Calculated properties

Zr2RhAu6(001) in C2/m (6.2-Å-thick slab) was studied in r2SCAN (remark: doubtful), where its density of electronic states g(E) within roughly 0.2 eV on either side of the Fermi level equals 0.701 states/eV per atom.
Within HISS, a (10-10)-oriented film of MnNi5 (t_film ≈ 7 Å, surface ∥ parent {11-20}_hex, Pt replacing the outermost Ni) is found to have a density of electronic states g(E) within roughly 0.2 eV on either side of the Fermi level of 0.206 states/eV per atom, a spin polarization ratio near the Fermi energy of -8.32 % and a largest local magnetic moment (spin contribution) of 4.176 μB.
A (110) film of Ta8Rh (about 14 Å thick, with Nb for the outermost Ta) was studied in PBEsol, where its density of electronic states g(E) within roughly 0.2 eV on either side of the Fermi level equals 0.932 states/eV per atom.
Within HISS, Pt4AgCu5(101) in P4/mmm (10.8-Å-thick slab) is found to have a density of electronic states g(E) within roughly 0.2 eV on either side of the Fermi level of 0.314 states/eV per atom.
Within HSEsol, the (10-10) surface of AuGa in P63/mmc (10.0 Å film) is found to have a density of electronic states g(E) within roughly 0.2 eV on either side of the Fermi level of 0.377 states/eV per atom.
Within HSE06, ordered ZrIn0.5Al0.5(110) in P4/mmm (8.6-Å-thick slab) is found to have a density of electronic states g(E) within roughly 0.2 eV on either side of the Fermi level of 0.637 states/eV per atom.
Au2SnBi2(010) in P21/m (4.3-Å-thick slab) was studied in r2SCAN+SOC, where its density of electronic states g(E) within roughly 0.2 eV on either side of the Fermi level equals 0.272 states/eV per atom.
Within r2SCAN, an isolated sheet of SnSiTe3 in P-31m (layer count 2) is found to have a density of electronic states g(E) within roughly 0.2 eV on either side of the Fermi level of 0.350 states/eV per atom.
Ca2Cu2Si(010) in C2/c (11.0-Å-thick slab) was studied in HISS, where its density of electronic states g(E) within roughly 0.2 eV on either side of the Fermi level equals 0.291 states/eV per atom.
TiIr2In(110) in P4/mmm (6.3-Å-thick slab) was studied in PBEsol, where its density of electronic states g(E) within roughly 0.2 eV on either side of the Fermi level equals 0.887 states/eV per atom.
The (110) surface of MgCo5Ga4 in P4/mmm (6.1 Å film) was studied in PBEsol, where its density of electronic states g(E) within roughly 0.2 eV on either side of the Fermi level equals 1.149 states/eV per atom, its spin polarization ratio near the Fermi energy equals -54.23 % and its largest local magnetic moment (spin contribution) equals 0.855 μB.
A (101)-oriented film of NbIr (roughly 9 Å in thickness, outermost Nb sites occupied by Mn) was studied in HISS, where its density of electronic states g(E) within roughly 0.2 eV on either side of the Fermi level equals 0.501 states/eV per atom, its spin polarization ratio near the Fermi energy equals -11.10 % and its largest local magnetic moment (spin contribution) equals 4.433 μB.
The (100) surface of W2IrRh in I4/mmm (9.7 Å film) was studied in HSE06, where its density of electronic states g(E) within roughly 0.2 eV on either side of the Fermi level equals 0.557 states/eV per atom.
Within rMS-RPBEl, VPd3Cu2 in P4/mmm is found to have a density of electronic states g(E) within roughly 0.2 eV on either side of the Fermi level of 0.755 states/eV per atom.
Within vdW-DF-cx, an isolated sheet of HfTiV2Se8 in C2/m (layer count 2) is found to have a density of electronic states g(E) within roughly 0.2 eV on either side of the Fermi level of 0.483 states/eV per atom, a spin polarization ratio near the Fermi energy of 78.09 % and a largest local magnetic moment (spin contribution) of 1.283 μB.
Pd2CuIn(100) in I4/mmm (6.1-Å-thick slab) was studied in vdW-DF3-opt1, where its density of electronic states g(E) within roughly 0.2 eV on either side of the Fermi level equals 0.368 states/eV per atom.
Within HSE06, CrB-type MnB(001) (4.4-Å-thick slab) is found to have a density of electronic states g(E) within roughly 0.2 eV on either side of the Fermi level of 0.208 states/eV per atom, a spin polarization ratio near the Fermi energy of 8.97 % and a largest local magnetic moment (spin contribution) of 3.485 μB.
Within PBEsol, Au3In4Bi3 in P3m1 (remark: doubtful) is found to have a density of electronic states g(E) within roughly 0.2 eV on either side of the Fermi level of 0.382 states/eV per atom.
Within SOGGA, ScPt5Zn4 in P4/mmm is found to have a density of electronic states g(E) within roughly 0.2 eV on either side of the Fermi level of 0.325 states/eV per atom.
Within r2SCAN, Co2Ni(001) in I41/amd (10.3-Å-thick slab) is found to have a density of electronic states g(E) within roughly 0.2 eV on either side of the Fermi level of 0.823 states/eV per atom and a largest local magnetic moment (spin contribution) of 2.009 μB.
Within r2SCAN, the (010) surface of Y6Rh5Cu in Cmmm (14.3 Å film) is found to have a density of electronic states g(E) within roughly 0.2 eV on either side of the Fermi level of 0.573 states/eV per atom.
Within r2SCAN, Zr4SnPN2(11-20) in P-6m2 (6.7-Å-thick slab) is found to have a density of electronic states g(E) within roughly 0.2 eV on either side of the Fermi level of 0.536 states/eV per atom.
Within r2SCAN, SrNi2Si2N in I4/mmm is found to have a density of electronic states g(E) within roughly 0.2 eV on either side of the Fermi level of 0.325 states/eV per atom.
Mg3RhPt2In3(10-10) in P-62m (20.0-Å-thick slab) was studied in PBEsol, where its density of electronic states g(E) within roughly 0.2 eV on either side of the Fermi level equals 0.466 states/eV per atom.